First-principles data

Te2 Ti1 (space group #194)
functional: LDA
heat of formation: -0.60 eV atom⁻¹
observed: Te2 Ti1 (P-3m1): formation enthalpy -50.9 kcal/mol

InAlAs2 (space group P3m1), -3% biaxial strain in the (11-20) plane, other dimensions held
functional: r²SCAN
lowest zone-centre optic mode frequency (negative when imaginary): 48.63 cm^-1